First-principles data

## RhCo (R-3m), (10-10) surface, 3.8 Å film
PBE results
surface energy σ: 2.20 J/m^2

## niobium diarsenide (NbAs2) (C2/m), (110) surface plane, 12.4 Å slab
PET-OMAD-S+D3(BJ) (machine-learned potential) results
surface energy σ: 2.08 J/m^2

## RhB (P63/mmc), (10-10) surface, 8.7 Å film
r2SCAN results
remark: doubtful: it includes the strain energy of another functional's geometry
surface energy σ: 2.47 J/m^2

## InBi (P4/nmm), (100) surface, 12.2 Å film
PET-OMAD-S (machine-learned potential) results
surface energy σ: 0.43 J/m^2

## HfTiGe2Si2(110) (F222), 4.4 Å slab
PBEsol results
remark: doubtful: it includes the strain energy of another functional's geometry
surface energy σ: 1.68 J/m^2

## NiAs-type molybdenum mononitride(10-10), 7.5 Å slab
PBEsol results
surface energy σ: 1.72 J/m^2

## cubic boron arsenide(110), 5.1 Å slab
r2SCAN+D3(BJ) results
remark: doubtful: it includes the strain energy of another functional's geometry
surface energy σ: 1.84 J/m^2

## Cu4OS(110) (P-43m), 9.6 Å slab
MACE-MPA-0 (machine-learned potential) results
surface energy σ: 0.43 J/m^2

## monoclinic zinc tungstate(001), 5.0 Å slab
PBE results
surface energy σ: 0.48 J/m^2

## ZrPtGe2(010) (Pmn21), 12.5 Å slab
SCAN results
remark: doubtful: it includes the strain energy of another functional's geometry
surface energy σ: 1.23 J/m^2

## TaNbRu2 (P4/mmm), (110) surface, 6.4 Å film
PBEsol results
surface energy σ: 2.65 J/m^2

## NiCuAl(100) (I4mm), 4.4 Å slab
LDA results
remark: doubtful: it includes the strain energy of another functional's geometry
surface energy σ: 2.35 J/m^2

## face-centered cubic cadmium metal(111), 7.6 Å slab
PW91 results
remark: doubtful: it includes the strain energy of another functional's geometry
surface energy σ: 0.22 J/m^2
experimental value: Cd (phase not stated): mean surface energy 0.67 J/m² (573 K)

## BaGe5(110) (Imma), 4.2 Å slab
SevenNet-0 (machine-learned potential) results
surface energy σ: 0.25 J/m^2

## AgBiAsI(11-20) (P3m1), 8.5 Å slab
PBE results
surface energy σ: 0.24 J/m^2

## TaMoN (P4/nmm), (100) surface, 6.2 Å film
SevenNet-0 (machine-learned potential) results
surface energy σ: 2.45 J/m^2

## Hf2MnCo(110) (P4/mmm), 8.8 Å slab
LDA results
remark: doubtful: it includes the strain energy of another functional's geometry
surface energy σ: 2.74 J/m^2

## fcc elemental silver(110), 7.1 Å slab
revPBE+D3(BJ) results
remark: doubtful: it includes the strain energy of another functional's geometry
surface energy σ: 1.93 J/m^2
experimental value: Ag (Fm-3m): mean surface energy 1.14 J/m² (crystal-vapor)

## hexagonal palladium silicide(10-10), 16.8 Å slab
PET-OMAD-S (machine-learned potential) results
surface energy σ: 1.69 J/m^2

## ZrTiN2 (R-3m), (11-20) surface, 4.7 Å film
PBEsol results
surface energy σ: 2.96 J/m^2

## niobium mononitride (NbN) (I41md), (110) surface plane, 4.1 Å slab
PET-OMat-S (machine-learned potential) results
surface energy σ: 2.45 J/m^2

## θ-Al2Cu (I4/mcm), (101) surface, 7.6 Å film
LDA results
remark: doubtful: it includes the strain energy of another functional's geometry
surface energy σ: 1.36 J/m^2

## TaNbN2 (Imm2), (100) surface, 7.4 Å film
rev-vdW-DF2 results
remark: doubtful: it includes the strain energy of another functional's geometry
surface energy σ: 3.37 J/m^2

## beta-silicon nitride(0001) (P63/m), 5.9 Å slab
LDA results
surface energy σ: 3.17 J/m^2
experimental value: Si3N4 (phase not stated): mean surface energy 1.8 J/m² (clean powder surface)

## L21 Ni2MnIn(110), 6.4 Å slab
PBEsol results
remark: doubtful: it includes the strain energy of another functional's geometry
surface energy σ: 1.91 J/m^2

## Ti2AgIn (P4mm), (110) surface, 7.0 Å film
LDA results
surface energy σ: 1.51 J/m^2

## Ta2MoSi6(001) (C222), 13.1 Å slab
PET-MAD-S 1.6 (machine-learned potential) results
surface energy σ: 2.32 J/m^2

## Cd2SeTe(11-20) (P3m1), 4.5 Å slab
PBE results
surface energy σ: 0.16 J/m^2

## orthorhombic distrontium silicide(010), 7.7 Å slab
PBE+D3(BJ) results
surface energy σ: 0.92 J/m^2

## Ta2NbC3 (Immm), (010) surface, 9.0 Å film
PBE results
surface energy σ: 1.54 J/m^2

## monoclinic silver(I) carbonate(001), 5.0 Å slab
RPBE results
remark: doubtful: it includes the strain energy of another functional's geometry
surface energy σ: 0.32 J/m^2

## hexagonal Na3Sb (P63/mmc), (0001) surface, 18.9 Å film
r2SCAN results
remark: doubtful: it includes the strain energy of another functional's geometry
surface energy σ: 0.29 J/m^2